rev-vdW-DF2 gives interstitial F in the Ru(10-10) subsurface (areal fluorine concentration 1.4 nm⁻², lowest-energy configuration with the atom in the first 2.15 Å below the surface) (remark: a host atom moved far off its site) a largest host-lattice atomic displacement u_max of 1.41 angstrom and a host deformation energy of 2.65 eV.